Task: estimate the r2SCAN meta-GGA result for a Zn atom (bonded to 4 O; 2.62 Å from the defect) at interstitial H (charge -1; as a hydroxyl; nearest metals Zn at 2.4 Å, Zn at 2.5 Å, Zn at 2.5 Å, Zn at 2.6 Å and Zn at 2.7 Å) in amorphous In-Zn-O with In:Zn = 1:5 (remark: such values missed their lab check; a learned potential made the glass; metals trap two of the electrons, and in HSE06 such forms are almost never as stable as charge +1; includes a lasting rearrangement of the glass; the sign means little, as η is near 1).
Answer: ⁶⁷Zn NQCC (C_Q) -12.6 MHz and quadrupolar asymmetry 0.94

Task: estimate the ωB97X-D3(BJ) result for gaseous PtS⁺ (quartet, cation of: platinum monosulfide).
Answer: E$_{ZPE}$ 0.030 eV and harmonic vibrational frequency 480 1/cm

Task: estimate the rev-vdW-DF2 result for CH3Cl adsorbed on bare Cu(111) (coverage 1.14 per nm², intact) (remark: the same calculation in r2SCAN+rVV10 missed its lab check).
Answer: adsorption energy, defined as E(adsorbate/surface) − E(surface) − E(free adsorbate) -0.32 eV

Task: estimate the r2SCAN + T-matrix result for I on As's site in zinc-blende GaAs (F-43m) (charge +2) (remark: not checked against measurements; the defect's scattering is probably a little low; a weak resonance can come from the cell's size).
Answer: resonant frequency of phonon–defect scattering 3.5 THz